Compound; System; Theory; Result
the transition state in the aqueous oxidation of the Ge-H bond of GeH2(GeH3)-H (a cluster model of germanium) by H2O2 with HCl; "3 further explicit waters, etchant at 1 mol/L, its parts already together, one-step oxidation; at this point: Ge-O forms, H-O forms, Ge-H breaks and O-O breaks"; B3LYP-D4/C-PCM; "r(Ge–H_leaving) 1.621 angstrom; imaginary frequency (absolute value) 807 1/cm; internuclear distance of the nascent Ge–O bond 3.034 angstrom; angle θ between the incipient bond and the bond to the leaving group (LG) 8 deg"
gaseous GeH3(hmds); name: (bis(trimethylsilyl)amino)germane; ωB97X-D3(BJ); "center–ligand internuclear distance R(Ge–H) 1.542 angstrom; Ge-N internuclear distance 1.841 angstrom; bond angle ∠(H–Ge–H) 109 deg; min ∠H-Ge-N 108 deg; maximum bond angle θ(H-Ge-N) 111 deg"
the first transition state in the aqueous oxidation of the Ge-H bond of Ge(GeH3)(OH)2-H (a cluster model of germanium) by H2O2; "3 further explicit waters, etchant at 1 mol/L, multistep oxidation; at this point: Ge-O forms and 2 H transfers"; B3LYP-D4/C-PCM; "r(Ge–H_leaving) 1.540 angstrom; imaginary frequency (absolute value) 727 1/cm; internuclear distance of the nascent Ge–O bond 2.123 angstrom; angle θ between the incipient bond and the bond to the leaving group (LG) 80 deg"